DFT results

Formula & System & Functional & Shortest Cu-O distance (center to ligand) [Å] & Longest Cu-O distance (center to ligand) [Å] & Cu-N distance [Å] & Smallest N-Cu-O angle [degrees] & Largest N-Cu-O angle [degrees] & O-Cu-O angle [degrees] \\
\hline
gaseous Cu(acac)(py)⁺ & doublet, cation of: (acetylacetonato)(pyridine)copper & ωB97X-D3(BJ) & 1.809 & 1.876 & 1.937 & 101 & 160 & 99 \\